SiMe2(NMe2)2 adsorbed on hydroxylated monoclinic ZrO2(-111), with 4.5 bridging OH per nm², coverage 0.75 per nm², intact | r2SCAN+rVV10 (remark: a bond of the surface opens) | shortest adsorbate–surface N–Zr distance: 2.57 angstrom | largest Δd(Si-N) on adsorption: 0.073 angstrom | largest Δd(C-N) on adsorption: 0.046 angstrom | largest Δd(C-H) on adsorption: -0.015 angstrom
NH3 adsorbed on Si-terminated ZrSi2(021) (axes c < a < b) | rev-vdW-DF2 | shortest N-Zr distance (adsorbate N, surface Zr): 2.43 angstrom | internal N-H bond length of the adsorbate: 1.03 angstrom